Calculated properties

| compound | system | functional | remark | zero-point energy correction to the activation barrier, relative to the adsorbed state [eV] | zero-point energy correction to the transition-state energy, relative to the separated reactants [eV] | ZPE correction to E_ads before reaction [eV] | ZPVE correction to ΔE_rxn (product relative to separated reactants) [eV] |
|---|---|---|---|---|---|---|---|
| amorphous SiO2 with 1.4 free OH groups per square nanometre | ligand transfer O* + BBr3 → O-BBr2* + Br*, which hands Br to a top Si atom (originally bonded to 4 O), surface unit cell of 1.45 nm² | r2SCAN+rVV10 | one patch of a glass that a learned potential made; the site is in a strained three-membered ring; the surface is metastable, as it has a lower form | -0.01 | -0.01 | 0.02 | 0.05 |